{"compound": "HfO2(-111) (monoclinic, hydroxylated, 2.3 terminal OH nm⁻² + 2.3 bridging OH nm⁻²)", "system": "surface O atom (bonded to 3 Hf, and to Ta of the adsorbate; 1.1 Å below the adsorbate-free surface's top heavy atom) beside the adsorbed product of the step O-Ta(NMe2)4* + H2O → O-Ta(NMe2)3(OH)* + HNMe2 (earlier: Ta(NMe2)5 binds at O-H and loses NMe2 as HNMe2), coverage 0.76 per nm²", "method": "r²SCAN+rVV10", "remark": "the product may have lower forms", "smallest bonded O–Hf distance [angstrom]": 2.24, "longest O–Hf bond [angstrom]": 2.31, "O–Ta(ads) bond length [angstrom]": 2.16}